the first transition state in the aqueous cleavage of the Si-O bond of Si(OH)3-OPO(OH)2 (a cluster model of phosphosilicate glass) by H3PO4, 3 further explicit waters, etchant at 1 mol/L, associative path; at this point: Si-O forms; ωB97M-V/SMD//B3LYP-D4; Wiberg bond index (WBI) for the Si-O bond to the departing group: 0.63; IAO charge on the central Si atom: 1.92 e; q_IAO(leaving O): -0.97 e; WBI(Si–O, forming): 0.25
second intermediate in the aqueous cleavage of the Si-O bond of SiF-O at a corner of the cage Si4O6, whose other corners bear H (a cluster model of SiO2) by HF2⁻, 3 further explicit waters, etchant at 1 mol/L, associative path; at this point: adduct; ωB97M-V/SMD//B3LYP-D4; Wiberg bond index (WBI) for the Si-O bond to the departing group: 0.45; IAO charge on the central Si atom: 1.91 e; q_IAO(leaving O): -0.98 e
the first transition state in the aqueous cleavage of the Si-O bond of Si(OSiH3)2(OH)-OSiH3 (a cluster model of SiO2) by water (helped by H2PO4⁻), 3 further explicit waters, etchant at 1 mol/L, associative path; at this point: Si-O forms; ωB97M-V/SMD//B3LYP-D4; Wiberg bond index (WBI) for the Si-O bond to the departing group: 0.67; IAO charge on the central Si atom: 1.90 e; q_IAO(leaving O): -1.00 e; WBI(Si–O, forming): 0.21
second intermediate in the aqueous cleavage of the Si-O bond of Si(CH2SiH3)(OH)2-OSiH3 (a cluster model of a low-k film or a silane's monolayer) by H3PO4, 3 further explicit waters, etchant at 1 mol/L, associative path; at this point: adduct; ωB97M-V/SMD//B3LYP-D4; Wiberg bond index (WBI) for the Si-O bond to the departing group: 0.59; IAO charge on the central Si atom: 1.77 e; q_IAO(leaving O): -1.02 e
intermediate in the aqueous cleavage of the Si-O bond of Si(OSi(OH)3)2F-OSi(OH)3 (a cluster model of SiO2) by H3PO4, 3 further explicit waters, etchant at 1 mol/L, associative path; at this point: adduct; ωB97M-V/SMD//B3LYP-D4; Wiberg bond index (WBI) for the Si-O bond to the departing group: 0.69; IAO charge on the central Si atom: 1.95 e; q_IAO(leaving O): -1.02 e
fifth transition state in the aqueous cleavage of the Si-O bond of SiF3-OSi(NH2)3 (a cluster model of silicon oxynitride) by water (helped by H3PO4), 3 further explicit waters, etchant at 1 mol/L, associative path; at this point: H transfer; ωB97M-V/SMD//B3LYP-D4; Wiberg bond index (WBI) for the Si-O bond to the departing group: 0.38; IAO charge on the central Si atom: 1.93 e; q_IAO(leaving O): -0.90 e
third transition state in the aqueous cleavage of the Si-O bond of Si(NH2)3-OSiH3 (a cluster model of silicon oxynitride) by HF, 3 further explicit waters, etchant at 1 mol/L, associative path; at this point: Si-F forms; ωB97M-V/SMD//B3LYP-D4; Wiberg bond index (WBI) for the Si-O bond to the departing group: 0.67; IAO charge on the central Si atom: 1.80 e; q_IAO(leaving O): -1.01 e; WBI(Si–F, forming): 0.10
the intermediate in the aqueous cleavage of the Si-O bond of Si(OSiH3)2F-OSiH3 (a cluster model of SiO2) by HF2⁻ with NH4⁺, 3 further explicit waters, etchant at 1 mol/L, its parts already together, associative path; at this point: adduct; ωB97M-V/SMD//B3LYP-D4; Wiberg bond index (WBI) for the Si-O bond to the departing group: 0.70; IAO charge on the central Si atom: 1.93 e; q_IAO(leaving O): -1.01 e
the first transition state in the aqueous cleavage of the Si-O bond of Si(OH)3-OSiF3 (a cluster model of SiO2) by water, 3 further explicit waters, in pure water, associative path; at this point: Si-O forms; ωB97M-V/SMD//B3LYP-D4; Wiberg bond index (WBI) for the Si-O bond to the departing group: 0.59; IAO charge on the central Si atom: 1.92 e; q_IAO(leaving O): -1.02 e; WBI(Si–O, forming): 0.21
first intermediate in the aqueous cleavage of the Si-O bond of Si(OSiH3)F2-OSiH3 (a cluster model of SiO2) by HF with H3O⁺, 3 further explicit waters, etchant at 1 mol/L, its parts already together, associative path; at this point: adduct; ωB97M-V/SMD//B3LYP-D4; Wiberg bond index (WBI) for the Si-O bond to the departing group: 0.64; IAO charge on the central Si atom: 2.00 e; q_IAO(leaving O): -0.98 e
intermediate in the aqueous cleavage of the Si-O bond of Si(OH)2F-OSiH3 (a cluster model of SiO2) by acid hydrolysis with H3O⁺, no further explicit waters, etchant at 1 mol/L, associative path; at this point: adduct; ωB97M-V/SMD//B3LYP-D4; Wiberg bond index (WBI) for the Si-O bond to the departing group: 0.41; IAO charge on the central Si atom: 1.98 e; q_IAO(leaving O): -0.80 e
second transition state in the aqueous cleavage of the Si-O bond of Si(OH)3-OPO(OH)2 (a cluster model of phosphosilicate glass) by F⁻, 3 further explicit waters, etchant at 1 mol/L, associative path; at this point: Si-O breaks; ωB97M-V/SMD//B3LYP-D4; Wiberg bond index (WBI) for the Si-O bond to the departing group: 0.21; IAO charge on the central Si atom: 1.95 e; q_IAO(leaving O): -1.02 e
intermediate in the aqueous cleavage of the Si-O bond of Si(OH)3-OCH3 (a cluster model of deposited SiO2) by OH⁻, 3 further explicit waters, etchant at 1 mol/L, associative path; at this point: adduct; ωB97M-V/SMD//B3LYP-D4; Wiberg bond index (WBI) for the Si-O bond to the departing group: 0.49; IAO charge on the central Si atom: 1.85 e; q_IAO(leaving O): -0.71 e
second intermediate in the aqueous cleavage of the Si-O bond of SiF3-OSi(CH3)3 (a cluster model of a silylated oxide or low-k film) by water, 3 further explicit waters, in pure water, associative path; at this point: adduct; ωB97M-V/SMD//B3LYP-D4; Wiberg bond index (WBI) for the Si-O bond to the departing group: 0.69; IAO charge on the central Si atom: 2.00 e; q_IAO(leaving O): -1.00 e
second transition state of attack by aqueous H₃PO₄ with H₃O⁺ on the SiO₂ model cluster Si(OH)₃-OSi(OH)₃ (Si–O cleavage pathway), 3 further explicit waters, etchant at 1 mol/L, its parts already together, associative path; at this point: Si-O breaks and 2 H transfers; ωB97M-V/SMD//B3LYP-D4; Wiberg bond index (WBI) for the Si-O bond to the departing group: 0.41; IAO charge on the central Si atom: 1.89 e; q_IAO(leaving O): -0.92 e
first intermediate in the aqueous cleavage of the Si-O bond of Si(OSi(OH)3)2F-OSi(OH)3 (a cluster model of SiO2) by acid hydrolysis with H3O⁺, 3 further explicit waters, etchant at 1 mol/L, associative path; at this point: adduct; ωB97M-V/SMD//B3LYP-D4; Wiberg bond index (WBI) for the Si-O bond to the departing group: 0.60; IAO charge on the central Si atom: 1.96 e; q_IAO(leaving O): -1.02 e
the first intermediate in the aqueous cleavage of the Si-O bond of Si(OSiH3)2F-OSiH3 (a cluster model of SiO2) by water, 3 further explicit waters, in pure water, associative path; at this point: adduct; ωB97M-V/SMD//B3LYP-D4; Wiberg bond index (WBI) for the Si-O bond to the departing group: 0.70; IAO charge on the central Si atom: 1.91 e; q_IAO(leaving O): -1.02 e
the first intermediate in the aqueous cleavage of the Si-O bond of Si(OSiH3)3-OH (a cluster model of SiO2) by water, 3 further explicit waters, in pure water, associative path; at this point: adduct; ωB97M-V/SMD//B3LYP-D4; Wiberg bond index (WBI) for the Si-O bond to the departing group: 0.70; IAO charge on the central Si atom: 1.87 e; q_IAO(leaving O): -0.87 e
second transition state in the aqueous cleavage of the Si-O bond of Si(CH3)-O at a corner of the cage Si4O6, whose other corners bear H (a cluster model of a low-k organosilicate) by H3PO4, 3 further explicit waters, etchant at 1 mol/L, associative path; at this point: Si-O breaks and 2 H transfers; ωB97M-V/SMD//B3LYP-D4; Wiberg bond index (WBI) for the Si-O bond to the departing group: 0.42; IAO charge on the central Si atom: 1.73 e; q_IAO(leaving O): -1.01 e
the fourth transition state in the aqueous cleavage of the Si-O bond of Si(OSiH3)2(OH)-OSiH3 (a cluster model of SiO2) by NH3, 3 further explicit waters, etchant at 1 mol/L, associative path; at this point: Si-O breaks; ωB97M-V/SMD//B3LYP-D4; Wiberg bond index (WBI) for the Si-O bond to the departing group: 0.18; IAO charge on the central Si atom: 1.82 e; q_IAO(leaving O): -0.87 e
first transition state in the aqueous cleavage of the Si-O bond of SiF2-O in the ring SiF2O(SiH2O)4 (a cluster model of SiO2) by F⁻, 3 further explicit waters, etchant at 1 mol/L, associative path; at this point: Si-F forms; ωB97M-V/SMD//B3LYP-D4; Wiberg bond index (WBI) for the Si-O bond to the departing group: 0.75; IAO charge on the central Si atom: 2.03 e; q_IAO(leaving O): -1.01 e; WBI(Si–F, forming): 0.16
first transition state in the aqueous cleavage of the Si-O bond of Si(OH)3-OSi(OH)3 (a cluster model of SiO2) by acetic acid, 3 further explicit waters, etchant at 1 mol/L, associative path; at this point: Si-O forms; ωB97M-V/SMD//B3LYP-D4; Wiberg bond index (WBI) for the Si-O bond to the departing group: 0.66; IAO charge on the central Si atom: 1.88 e; q_IAO(leaving O): -1.02 e; WBI(Si–O, forming): 0.30
third transition state in the aqueous cleavage of the Si-O bond of Si(OSiH3)2F-OSiH3 (a cluster model of SiO2) by HF with HCl, 3 further explicit waters, etchant at 1 mol/L, its parts already together, associative path; at this point: Si-O breaks; ωB97M-V/SMD//B3LYP-D4; Wiberg bond index (WBI) for the Si-O bond to the departing group: 0.20; IAO charge on the central Si atom: 2.01 e; q_IAO(leaving O): -0.86 e
first intermediate in the aqueous cleavage of the Si-O bond of Si(OSiH3)2F-OSiH3 (a cluster model of SiO2) by two HF, 3 further explicit waters, etchant at 1 mol/L, its parts already together, associative path; at this point: adduct; ωB97M-V/SMD//B3LYP-D4; Wiberg bond index (WBI) for the Si-O bond to the departing group: 0.64; IAO charge on the central Si atom: 1.94 e; q_IAO(leaving O): -0.98 e